{"formula": "BiPd2LaSb", "sg": "P4/nmm, No. 129", "xc": "DFT (r2SCAN)", "E_form [eV per atom]": -0.86}
{"formula": "LuSbO4", "sg": "C2/c, No. 15", "xc": "r²SCAN+rVV10", "E_form [eV per atom]": -2.58}
{"formula": "Mn4LaCsN4", "sg": "P4/mmm, No. 123", "xc": "DFT (r2SCAN)", "E_form [eV per atom]": -0.54}
{"formula": "CuAlSe2", "sg": "P-42c", "xc": "DFT (r2SCAN)", "E_form [eV per atom]": -0.75}
{"formula": "CoPO4", "sg": "C2221, No. 20", "xc": "r²SCAN+U", "E_form [eV per atom]": -1.89}
{"formula": "CaBa2I3Br3", "sg": "P3, No. 143", "xc": "r²SCAN+rVV10", "E_form [eV per atom]": -2.22}
{"formula": "Sc4Ba5O11", "sg": "I4/mmm, No. 139", "xc": "DFT (r2SCAN)", "E_form [eV per atom]": -3.36}
{"formula": "AgP3", "sg": "I-42d, No. 122", "lab value": "AgP3 (phase not stated): formation enthalpy = -0.18 eV/atom (298 K)", "xc": "r²SCAN+rVV10", "E_form [eV per atom]": 0.09}
{"formula": "TlRbF2", "sg": "Fd-3m, No. 227", "xc": "DFT (r2SCAN)", "E_form [eV per atom]": -2.35}
{"formula": "ZnSrLi2N2", "sg": "R-3m, No. 166", "xc": "DFT (r2SCAN)", "E_form [eV per atom]": -0.51}
{"formula": "CuAsCl", "sg": "P-3m1", "xc": "r²SCAN+rVV10", "E_form [eV per atom]": -0.47}
{"formula": "CsNiO2", "sg": "Cmce", "xc": "r²SCAN+U", "E_form [eV per atom]": -1.19}
{"formula": "FeTi2N", "sg": "P63/mmc, No. 194", "xc": "DFT (r2SCAN)", "E_form [eV per atom]": -0.92}
{"formula": "LaCaH5", "sg": "P4/mmm, No. 123", "xc": "r²SCANh", "E_form [eV per atom]": -0.70}
{"formula": "AgTlS", "sg": "Cmcm, No. 63", "lab value": "AgTlS (phase not stated): formation enthalpy = -0.253 eV/atom (298 K, EMF)", "xc": "DFT (r2SCAN)", "E_form [eV per atom]": -0.26}
{"formula": "Gd2FeC2Br", "sg": "Amm2", "xc": "DFT (PBE)", "E_form [eV per atom]": -0.66}
{"formula": "Zr4Li3As5", "sg": "P-3m1, No. 164", "xc": "DFT (r2SCAN)", "E_form [eV per atom]": -1.09}
{"formula": "Al4RbCs3Cl16", "sg": "Pm, No. 6", "xc": "DFT (r2SCAN)", "E_form [eV per atom]": -2.08}
{"formula": "KBF4", "sg": "I-42m, No. 121", "lab value": "KBF4 (Pnma): formation enthalpy = -1887 kJ/mol (single crystal, 298 K, reaction calorimetry)", "xc": "DFT (PBE)", "E_form [eV per atom]": -3.02}
{"formula": "V2Sr7O10", "sg": "I4/mmm, No. 139", "xc": "r²SCAN+U", "E_form [eV per atom]": -2.90}
{"formula": "Nb4Ir4Ga4Al", "sg": "P-43m", "xc": "DFT (r2SCAN)", "E_form [eV per atom]": -0.59}
{"formula": "Cr2FeSr5O8", "sg": "Pmmm, No. 47", "xc": "r²SCAN+U", "E_form [eV per atom]": -2.62}
{"formula": "CrIn2Rb3O6", "sg": "R-3m, No. 166", "xc": "DFT (r2SCAN)", "E_form [eV per atom]": -1.80}
{"formula": "Hf2GeO6", "sg": "C2/c, No. 15", "xc": "DFT (r2SCAN)", "E_form [eV per atom]": -3.12}